When Bi substituting for V in V (Im-3m) (1 in 32) is calculated with DFT-PBEsol, the substitution energy is 0.59 eV.
When Zr₂WTiTe₈ (C2/m) is calculated with rVV10, the formation energy is -0.50 eV/atom.